Simulation summary

Task: estimate the EAM (force field) result for CoNiCu3 (I4mm).
Answer: G_VRH 60.16 GPa, modulus of elasticity (Hill average) 157.4 GPa, c11 248.6 GPa, c12 57.68 GPa, c13 112.7 GPa and c33 169.7 GPa

Task: estimate the HSEsol result for the (010) surface of Ir5Pt (Cmmm, No. 65) (film thickness 11.6 Å).
Answer: electron work function 5.86 eV

Q: What does HSE06 hybrid DFT give for wurtzite GaAs?
A: The computed width of the largest electronic gap close to EF is 1.453 eV and the computed E_LUMO − E_HOMO is 1.453 eV.
In the lab, GaAs (phase not stated) shows a band gap of 1.43 eV (E0 gap).

Q: What does r2SCAN meta-GGA give for a Ta atom occupying a W lattice site (Ta_W) (next to 8 W) in W3Mo (Fm-3m, No. 225) (substituted fraction x = 1/24)?
A: The length of lattice vector a is 6.337 angstrom, the avg. dopant–NN distance (8 neighbors) is 2.763 angstrom and the atomic volume change ΔΩ/Ω0 is 0.341 %.